Calculated properties

reaction Ir(MeCp)(cod)* → Ir(MeCp)* + cod* on Ir(211) precovered with 1.1 (MeCp) per nm², 1.82 nm² cell, cod: 1,5-cyclooctadiene by harmonic transition-state theory on rev-vdW-DF2 (remark: this method missed its lab check on clean surfaces' barriers; DFT didn't follow the whole path; may be too fast, as any rise to the separated fragments isn't counted) -> log10 of the probability of reaction per impinging gas molecule at 300 °C, provided the layer does not block it 0.0
reaction Ru(cymene)(chd)* → Ru(chd)* + cymene* on Ru(10-15) precovered with 5.9 CO per nm², 1.69 nm² cell, chd: 1,3-cyclohexadiene, cymene: p-cymene by harmonic transition-state theory on optB88-vdW//rev-vdW-DF2 (remark: the same calculation in rev-vdW-DF2 missed its lab check on clean surfaces' barriers; the barrier may be too high, as the path starts above the reactants' lowest state; any barrier to entering the layer is left out; only an estimate, as no saddle converged; may be too fast, as any rise to the separated fragments isn't counted) -> log10 of the probability of reaction per impinging gas molecule at 300 °C, provided the layer does not block it 0.0
the reaction CH3OH* → CH3* + OH* on Mo(110) precovered with 1.8 CH2CHCHCH2 per nm², 1.12 nm² cell by harmonic transition-state theory on optB88-vdW//rev-vdW-DF2 (remark: the same calculation in rev-vdW-DF2 missed its lab check on clean surfaces' barriers; the layer has a lower arrangement that the search missed; any barrier to entering the layer is left out) -> log10 of the probability of reaction per impinging gas molecule at 300 °C, provided the layer does not block it -3.5
reaction Rh(EtCp)(cod)* → Rh(cod)* + (EtCp)* on Rh(211) precovered with 7.9 O per nm², 1.78 nm² cell, cod: 1,5-cyclooctadiene by harmonic transition-state theory on RPBE//rev-vdW-DF2 (remark: any barrier to entering the layer is left out; may be too fast, as any rise to the separated fragments isn't counted) -> log10 of the probability of reaction per impinging gas molecule at 300 °C, provided the layer does not block it -20.5